Calculated properties

## cubic Mg2Hg2SF6 (Fd-3m)
DFT (r2SCAN) results
electron density of states mass: 0.46 m_e
effective density of conduction states at 300 K: 7.9e+18 per cm³
distance to the next conduction band: 2.34 eV
hole mass: 3.6 m_e
hole density of states mass: 18 m_e
effective density of valence states at 300 K: 1.9e+21 per cm³

## Nb4VS8 (P63/mmc)
DFT (r2SCAN) results
mean Bader charge (Nb): 1.58 e
mean Bader charge (V): 1.46 e
mean Bader charge (S): -0.97 e

## rhombohedral SrCa2Mg9 (R-3m)
DFT (r2SCAN) results
nearest neighbours (Mg–Mg): 3.08 Å
nearest neighbours (Ca–Mg): 3.60 Å
nearest neighbours (Sr–Mg): 3.60 Å

## orthorhombic Tm2Ni3Si5 (Ibam)
DFT (r2SCAN) results
reflectance (450 nm): 48 %
reflectance (550 nm): 48 %
reflectance (633 nm): 48 %
reflectance (650 nm): 49 %

## trigonal Sc2Pd3Sn (P-3m1)
DFT (r2SCAN) results
interband ε2 (0.5 eV): 93
interband ε2 (0.75 eV): 55
interband ε2 (1 eV): 42
interband ε2 (1.25 eV): 25
interband ε2 (1.5 eV): 12
interband ε2 (2 eV): 10

## monoclinic BaSr2(BO3)2 (C2/m)
DFT (r2SCAN) results
bulk over shear modulus: 1.77
longitudinal sound speed: 4.39 km/s
transverse sound speed: 2.49 km/s
mean sound speed: 2.77 km/s
Debye temperature: 338 K
minimum lattice thermal conductivity: 0.88 W/(m K)

## monoclinic TaPd3Au4 (C2/m)
DFT (r2SCAN) results
reflectance (450 nm): 62 %
reflectance (550 nm): 63 %
reflectance (633 nm): 59 %
reflectance (650 nm): 59 %

## tetragonal BaFeZnGa2 (P4/mmm)
DFT (r2SCAN) results
Neel temperature: 836 K
mean field temperature: 1110 K
Curie Weiss temperature: -814 K
magnon bandwidth: 500 meV
fastest magnon speed: 200 km/s